Computed values

HSE06 at r²SCAN's lattice predicts that a pair made of a carbon atom occupying a silicon lattice site and a magnesium atom occupying a silicon lattice site in β-silicon nitride (charge state -1, C1 symmetry) (remark: further local modes may be missing) has a length of the shortest C–N bond at the defect center of 1.315 Å.